Computed values

r2SCAN+rVV10 run on triclinic VOSe (P1) finished: computed band gap = 0.00 eV